DFT results

Calculations on the hexagonal delafossite CuScO2 (21-30) surface (CuO2 termination above 2 Sc) with DFT (r2SCAN) yield an outer atoms move out from slab middle (Cu) of -0.11 Å and an outer atoms move out from slab middle (O) of -0.04 Å.